OH-terminated amorphous SiO2 (4.1 OH nm⁻²), Hf atom (bonded to 4 Br, and to 2 O of the surface) of intact adsorbed HfBr4, at a coverage of 0.69/nm²
functional: HSE06 ΔSCF on r²SCAN+rVV10 geometries
remark: not checked against measurements; one small patch, and a learned potential made the glass; the surface is metastable, as it has a lower form; less sure for a transition metal in a compound
Hf 4f7/2 XPS peak shift in binding energy, referenced to Hf with 4 bonded Br neighbours in HfBr4 vapour: -0.96 eV

amorphous HfO2 surface with an OH density of 6.7 nm⁻², reaction O-H* + Ru(tmm)(CO)3 → O-Ru(CO)3(tmm·H)* (Ru(tmm)(CO)3 = tricarbonyl(trimethylenemethane)ruthenium) at a full inhibitor layer of butylphosphonic acid (bound by BuPO3H2 + OH* → PC4H10O3* + H2O; 3.3 per nm²), less one molecule per cell,, 1.19 nm² periodic slab, gas held at 10 Pa
functional: transition-state theory on ωB97M-V//r²SCAN+rVV10
remark: not checked against measurements; from a constrained structure, not a true saddle; one patch of a glass that a learned potential made; the true top may be higher; with estimated vibrations
activation energy for reaction out of the adsorbed state from the Arrhenius equation at 250 °C: 1.32 eV
log10 of the first-order rate constant for reaction of the adsorbed species, in s⁻¹, at 250 °C: -0.8
base-10 logarithm of the per-site forward rate in s⁻¹ at 250 °C, assuming no reverse reaction: -6.8

gaseous PFCl2, name: dichlorofluorophosphine
functional: binary-encounter-Bethe (BEB) theory on Hartree-Fock orbitals with an ωB97M-V threshold
remark: not checked against measurements
kiz (Maxwellian, Te = 2 eV): 1.3e-16 m³/s
kiz (Maxwellian, Te = 3 eV): 1.3e-15 m³/s
kiz (Maxwellian, Te = 5 eV): 1e-14 m³/s
kiz (Maxwellian, Te = 10 eV): 5.9e-14 m³/s

gas-phase dissociative ionization e⁻ + IrMeCl3 → IrMeCl2⁺ + Cl + 2 e⁻
functional: r²SCAN-D4//ωB97X-D3(BJ)
remark: not checked against measurements; a ground state's spin is unsure
thermochemical reaction threshold ΔE(0 K): 11.61 eV

extra Mg atom in hydrogenated amorphous silicon carbide (SiC:H) with 42% H, net charge 0, mean of the cells
functional: r²SCAN+rVV10 on r²SCAN geometries
remark: not checked against measurements; the glass is a bond-switching model
ΔE‡ for 10 Å migration from the lowest-energy site: 2.43 eV

non-crystalline InGaZnO4 formed by cooling at 270 kelvin per picosecond, Zn atom (bonded to 4 O; 2.42 Å from the defect) (the higher in shift of 2 such) at an O vacancy holding two H (charge +2; as one H on metal and a hydroxyl; the missing O was bonded to 2 Ga and 1 Zn; nearest metals Ga at 1.8 Å, Zn at 1.9 Å, Ga at 2.4 Å, In at 2.8 Å and Zn at 3.6 Å)
functional: DFT-r2SCAN
remark: not checked against measurements; a learned potential made the glass; includes a lasting rearrangement of the glass; without the cell's charged background, about 0.2 eV higher per unit of positive charge; with the core hole its sign may differ
initial-state Zn 1s core-level shift (CLS) from the mean Zn binding energy in the defect-free film: 0.85 eV
initial-state Zn 1s core-level binding energy shift relative to the same atom in the defect-free structure: 0.62 eV

Ge (Fd-3m), sheared along [110] on (001), cell otherwise free to relax
functional: DFT-r2SCAN
strain normal to the shear plane at 21% shear strain: 3.3 %
strain normal to the shear plane at 24.5% shear strain: 4.1 %
strain normal to the shear plane at 26.8% shear strain: 4.6 %
strain normal to the shear plane at 28% shear strain: 4.9 %
strain normal to the shear plane at 29.8% shear strain: 5.3 %
strain normal to the shear plane at 31.5% shear strain: 5.9 %

WRh3 (P63/mmc)
functional: r²SCAN + Boltzmann transport with electron-phonon scattering
remark: this method missed its lab check
electron-phonon resistivity at 295 K along [100]: 22.8 micro-ohm cm
ρc(295 K), phonon-limited: 18.8 micro-ohm cm
phonon-limited electrical resistivity at 295 K from the direction-averaged conductivity: 21.3 micro-ohm cm
electron mean free path λ at 295 K, from the ρλ product and the phonon-limited resistivity: 4.84 nm

Si(111):H (1 H per top Si), etch step (*Si)SiH2Cl + HF(g) + H2O(g) → *SiH + H2O(g) + SiH2ClF(g) (HF breaking the last Si-Si back bond, with H2O as the proton's relay), cell area 1.15 nm²
functional: HSE06-D3(BJ)//r²SCAN+rVV10 with a CCSD(T) cluster correction
remark: not checked against measurements
ΔE_ads of the co-adsorbed reactant pair (negative if favorable): -0.60 eV
ΣE(isolated products) − ΣE(isolated reactants): -1.02 eV
reaction energy before product desorption (relative to isolated reactants): -1.47 eV
E(both gaseous products desorbed) − E(both adsorbed): 0.45 eV

CaIn (Pm-3m), r2SCAN structure
functional: LAK
remark: the lattice has imaginary phonons at 295 K in one or more functionals
ρ₀ × λ, isotropic constant electron mean free path: 12.7 ×10⁻¹⁶ Ω m²

an O vacancy with added N near the interface of amorphous Al2O3 on bixbyite In2O3(001), 5.2 Å into the amorphous Al2O3 from interface 1
functional: TASK
remark: one site in one model; the passivant doesn't stay bonded at the defect; includes a wider rearrangement of the stack; the same calculation in HSE06 missed its lab check
(+4/+3) charge-transition level measured from the valence-band top of bixbyite In2O3: 0.57 eV

gaseous W(CO)5(CNMe), name: pentacarbonyl(methyl isocyanide)tungsten
functional: binary-encounter-Bethe (BEB) theory on Hartree-Fock orbitals with an ωB97M-V threshold
remark: not checked against measurements; its ionization threshold is unsure; Hartree-Fock's electronic state may differ from DFT's
peak value of the total electron ionisation cross-section Q_ion: 24.6 Å²
electron impact energy at maximum σ_ion: 85 eV

a-InGaZnO (In:Ga:Zn = 2:3:1), Ga atom (with a share of the trapped electrons; neighbours O at 1.89, 1.90 and 1.93 Å; nearest metal In at 2.60 Å; 2.55 Å from the defect) at interstitial H (charge -1; as a hydroxyl; nearest metals Ga at 2.5 Å, In at 2.5 Å, Ga at 2.6 Å, Ga at 3.0 Å and Ga at 3.0 Å)
functional: LAK on r²SCAN geometries
remark: such values missed their lab check; a learned potential made the glass; it may ionize in a larger cell; metals trap two of the electrons, and in HSE06 such forms are almost never as stable as charge +1
⁷¹Ga quadrupole coupling constant (C_Q): 28.5 MHz
electric field gradient asymmetry parameter: 0.19

clean (100)-oriented TiN surface, inhibitor layer of pyridine (bound by pyridine → C5H4N* + ½ H2), surface cell area 1.78 nm²
functional: rev-vdW-DF2//r²SCAN+rVV10
remark: r2SCAN+rVV10 missed its lab check on layers' densities and losses; its electronic state is in doubt
saturation coverage, until sites run out or further molecules gain over 0.5 eV less than the first: 4.5 molecules per nm²

clean tungsten (110) surface, reaction HfCp(NMe2)3 → Hf(C5H5)(NMe2)2* + NMe2* (HfCp(NMe2)3 = (cyclopentadienyl)tris(dimethylamido)hafnium) at a full inhibitor layer of isopropanol (bound by iPrOH → C3H7O* + ½ H2; 4.0 per nm²), surface cell area 1.48 nm²
functional: r²SCAN+rVV10
r‡(Hf–N) for the reacting atoms: 2.93 angstrom
r‡(N–W) for the reacting atoms: 2.44 angstrom

hydroxylated rutile SnO2(110), with 4.7 terminal OH and 4.7 bridging OH per nm², after replacing 2.3 OH per nm² by Cl, reaction OH(surface) + HCl(g) → Cl(surface) + H2O(g), 1.29 nm² supercell
functional: HSE06//r²SCAN+rVV10
remark: not checked against measurements; sensitive to the slab's thickness
mean energy of reaction for building up this coverage from zero: -0.35 eV
interval-averaged reaction energy (coverage from 0.8/nm² to the current coverage): -0.33 eV

H interstitial near the amorphous Al2O3/amorphous InGa3Zn2O8 interface, depth of 4.0 Å in amorphous InGa3Zn2O8 from interface 1, 1 O neighbor(s) in charge state +1, 1 Ga and 1 Zn neighbor(s) in charge state -1
functional: DFT-HSE06
remark: one site in one model; one charge is only metastable; includes a wider rearrangement of the stack; this method missed its lab check
(+1/0) charge transition level above the a-InGa3Zn2O8 VBM: 6.19 eV
EC − Et (+1/0, a-InGa3Zn2O8): -3.33 eV
(+1/0) charge transition level above the a-Al2O3 VBM: 5.95 eV
EC − Et (+1/0, a-Al2O3): -0.52 eV

clean ruthenium (0001) surface, reaction Hf(MeCp)2Me(OMe) → Hf(MeCp)2(OMe)* + Me* (Hf(MeCp)2Me(OMe) = methoxo(methyl)bis(methylcyclopentadienyl)hafnium) at a full inhibitor layer of bis(dimethylamino)dimethylsilane (bound by SiMe2(NMe2)2 → SiC6H17N2* + ½ H2; 1.9 per nm²), 1.57 nm² periodic slab, gas held at 10 Pa
functional: transition-state theory on optB88-vdW//r²SCAN+rVV10
remark: not checked against measurements; an unconfirmed saddle; the inhibitors move aside, over an unknown barrier; with estimated vibrations
log10 of the first-order rate constant for reaction of the adsorbed species, in s⁻¹, at 250 °C: -5.5

the reaction Al(CH3CH(CH2)CH3)(Cp)* → Al(CH3CH(CH2)CH3)* + (Cp)* on Al/Sc-terminated Al3Sc(111)
functional: rev-vdW-DF2
remark: this method puts whole depositions too far uphill
surface reaction energy ΔE, each adsorbate in its own cell: -0.95 eV

wurtzite CdS (P63mc), interstitial Al
functional: r²SCAN+rVV10
remark: the guest may have taken a host atom's site
aluminum Bader net charge at a total defect charge of +3: 2.36 e
aluminum Bader net charge at a total defect charge of +2: 2.35 e
aluminum Bader net charge at a total defect charge of +1: 2.32 e

clean copper (111) surface, reaction C2F3O2* → C2F3O* + O* at a full inhibitor layer of CF3COOH (bound by CF3COOH → C2O2F3* + ½ H2; 6.1 per nm²), surface cell area 1.48 nm²
functional: r²SCAN+rVV10
remark: other bonds change too
Bader net atomic charge of the reacting Cu at the saddle point: 0.30 e
Bader net atomic charge of the reacting C at the saddle point: 0.87 e
Bader net atomic charge of the reacting O at the saddle point: -0.92 e

V_N near the interfaces of Si3N4 on polar-terminated GaN, d = 6.0 Å from interface 2 into GaN, (000-1) N-face of GaN abutting Si3N4, NN: 4 Ga
functional: HISS
remark: one site in one model; the same calculation in HSE06 missed its lab check
defect transition level (+3/+1) above EV of GaN: 0.72 eV
defect transition level (+1/0) above EV of GaN: 3.59 eV
defect transition level (0/-1) above EV of GaN: 3.69 eV

gas-phase reaction SiH3I → SiH2I + H
functional: a collision-limit estimate on ωB97M-V//PBE0-D3(BJ) with Lindemann falloff
remark: not checked against measurements
log10(k_max / s⁻¹) at 300 °C in 100 Pa N2, with k_max an upper bound on the rate constant: -20.1

fluorine at the Σ11 [1-10](113) symmetrical tilt grain boundary in body-centered cubic molybdenum, at interstitial sites, 1.01 atoms nm⁻² of solute
functional: r²SCAN + Landauer transport
remark: this method missed its lab check on pure metals' clean boundaries; may not be converged
ΔRA relative to the clean boundary: 0.056 fΩ m²
Sharvin-corrected specific resistance: 0.914 fΩ m²
electron reflection coefficient R (mean): 52.7 %
Landauer conductance divided by cross-sectional area: 0.5768 ×10¹⁵ S/m²

transfer of one Cl atom from adsorbed cyclo[CH(SiCl2)CHCHCHCH] to the surface, giving cyclo[CH(SiCl)CHCHCHCH]*, on the silicon-terminated (111) facet of NiSi2
functional: harmonic transition-state theory on rev-vdW-DF2
remark: this method missed its lab check on barriers
log10 kf(200 °C) in s⁻¹: 3.4
log10 kf(300 °C) in s⁻¹: 5.1
log10 kf(400 °C) in s⁻¹: 6.2
log10 of the reverse rate constant in s⁻¹ at 300 °C, per site at unit coverages: 5.7

the aqueous equilibrium [Ru(NO3)(H2O)5]²⁺ + NO3⁻ ⇌ [Ru(NO3)2(H2O)4]⁺ + H2O, ligand, in any protonation state: nitrate
functional: PBE0-D3(BJ)/SMD//B3LYP-D4 with no outer waters
remark: the same calculation in ωB97M-V/SMD missed its lab check; the method's mean absolute error on like measurements is 8.8 log units
lg K for complex formation at 25 °C: 4.4

a-InGaZnO (In:Ga:Zn = 3:1:2), In atom (bonded to 5 O at 2.04 to 2.26 Å), melt-quench model no. 4, without defects
functional: DFT-r2SCAN
remark: such values missed their lab check, which had only other elements; a learned potential made the glass; the sign means little, as η is near 1
¹¹⁵In NQCC (C_Q): 227 MHz
electric field gradient asymmetry parameter: 0.95

CH3CH(CH3)NCHCHNC(CH)CH3 on the Al/Co-terminated (110) surface of CoAl
functional: RPBE//rev-vdW-DF2
remark: the same calculation in rev-vdW-DF2 missed its lab check
ΔEf (vs. CH4(g), NH3(g), H2(g)): 9.79 eV

one Ti atom on a free-standing trigonal-prismatic (1H) MoSe2 monolayer missing one Se atom from its upper face, adsorption geometry, approach from the underside
functional: r²SCAN+rVV10
remark: this method missed its lab check
height relative to the layer mid-plane (negative below): -3.14 angstrom

the reaction CF3* → CF2* + F* on Rh(211)
functional: r²SCAN+rVV10//rev-vdW-DF2
remark: not checked against measurements; the slab's lower magnetic state isn't used
surface reaction energy ΔE, each adsorbate in its own cell: -0.87 eV

one Li atom on a free-standing trigonal-prismatic (1H) NbS2 monolayer missing one S atom from its upper face
functional: RPBE on rev-vdW-DF2 geometries
remark: not checked against measurements; from below, a trap on the path costs more to leave
through-layer migration barrier for an atom landing on the upper face, relative to its landing site: 3.06 eV
Ea for penetration of the sheet from below, from the landing site: 2.85 eV

InEt3 adsorbed on hydroxylated α-Al2O3(0001), with 15.3 bridging OH per nm², not dissociated, surface concentration 0.73E14 cm-2
functional: RPBE-D3//r²SCAN+rVV10
remark: not checked against measurements
binding energy to the surface (negative if bound): -1.27 eV